DFT results

[GGA-PBE] Na2CoAlO4 in C2/m (remark: doubtful): m_e* = 1.70 m0
[r2SCAN meta-GGA] MgAl2HfO6 in P-3m1 (remark: doubtful): m_e* = 1.69 m0
[GGA-PBEsol] Na6AsPS4Se4 in P1, -1% biaxial strain in the (001) plane: m_e* = 0.49 m0
[r2SCAN meta-GGA] Te3MoO12 in P4/m: m_e* = 0.73 m0
[BLYP] BaSr2Cl6 in P-6, -4.5% (0001) biaxial strain: m_e* = 0.57 m0
[GGA-PBE] PbHg3S4 in R3m: m_e* = 0.13 m0
[r2SCAN meta-GGA] In2TeS in Fmmm (remark: doubtful: the gap is so narrow that the bands may be inverted): m_e* = 0.55 m0
[GGA-PBE] CdHgSnSe4 in I-4: m_e* = 0.08 m0
[r2SCAN meta-GGA] tetragonal PbTiO3, +1.6% [110] uniaxial strain, lateral dimensions fixed (remark: doubtful): m_e* = 0.96 m0
[TPSS] BiSb3Se4Te2 in Pm, +3% biaxial strain in the (001) plane, other dimensions held: m_e* = 0.14 m0
[GGA-PBEsol] ZnSiN2 in R3m: m_e* = 0.22 m0
[GGA-PBE] perovskite CsCdF3: m_e* = 0.41 m0
[SCAN] Cs2PdF6 in Fm-3m: m_e* = 3.19 m0
[GGA-PBE] ScAlN2 in P4/mmm, +1.5% (100) biaxial strain: m_e* = 0.25 m0
[GGA-PBE] Al2PAs in R3m: m_e* = 0.32 m0
[GGA-PBE] Y4CdAs4S in R3m, -1% [0001] uniaxial strain: m_e* = 0.35 m0
[r2SCAN meta-GGA] SnCO4 in C2: m_e* = 0.61 m0
[PBE+D3(BJ)] Mg2Cd2ZnHgTe6 in C2, +0.5% (100) biaxial strain: m_e* = 0.07 m0
[GGA-PBEsol] InAl5P6 in P3m1: m_e* = 0.39 m0
[r2SCAN meta-GGA] orthorhombic CsPbBr3 in Pnma, +2% uniaxial strain along [100]: m_e* = 0.72 m0
[r2SCAN meta-GGA] GeSi2N4 in R3m: m_e* = 0.37 m0
[GGA-PBE] B1 MgS, +2.25% biaxial strain parallel to (111), zero out-of-plane strain: m_e* = 0.35 m0
[r²SCAN+rVV10] CdGeO2 in P4mm, at 1 GPa: m_e* = 0.46 m0
[LAK] La3Ge2N3O4 in I-4m2: m_e* = 0.32 m0
[GGA-PBE] Li2CuAl3O6 in C2/m: m_e* = 0.53 m0
[GGA-PBE] Ga2AlBN4 in Cm: m_e* = 0.30 m0
[r2SCAN meta-GGA] Hf3ZrO8 in P-42m, -1% uniaxial strain along [001]: m_e* = 0.91 m0
[GGA-PBEsol] Pb2CuTeO6 in I4/m (remark: doubtful: the gap is so narrow that the bands may be inverted): m_e* = 1.80 m0
[r²SCAN+D3(BJ)] ZrBr4 in P2/c, -1.5% (001) biaxial strain (remark: doubtful: the k-points may have missed a band edge, or a crossing of bands): m_e* = 3.01 m0
[PBE+D3] Cs2O in R-3m, [0001], [1-100] shear strain component = +1.5% (remark: doubtful: it relaxed to a cell whose proportions differ from the given one's by over 8%): m_e* = 0.34 m0
[RPBE] NbVO5 in Cm: m_e* = 1.46 m0
[GGA-PBE] Sr2ZrTiO6 in P4/mmm: m_e* = 0.63 m0